First-principles data

* acetylacetone (Hacac) adsorbed on the Ir(100) surface, Hacac: acetylacetone (enol): rev-vdW-DF2 shortest bond from adsorbate C to surface Ir 2.10 Å, shortest bond from adsorbate O to surface Ir 2.08 Å, longest C-C bond length within the adsorbate 1.51 Å, longest C-O bond length within the adsorbate 1.45 Å